Computed values

* C11b MoSi2 with Mn substituted on Mo sites at the (114)[1-10] symmetric tilt grain boundary, A = 0.81 nm² per solute: RPBE (remark: not checked against measurements) solute segregation energy to the energetically preferred site from a substitutional site in bulk MoSi2 (negative if bound) -0.68 eV
* Mn_Mo substitutional defect at the coincidence-site interface of tetragonal-phase MoSi2(110) and Ta-terminated WC-structured TaN(0001), substitutional at the most loosely packed Mo site, 0.71 nm² per solute, 4:9 supercell matching, rotation 0.1°, in-plane strain in TaN of 2.8% and 2.5%: DFT-r2SCAN (remark: not checked against measurements; an idealized interface, with no sites tried inside the TaN) solute binding energy relative to a substitutional site in bulk MoSi2, negative if bound -0.98 eV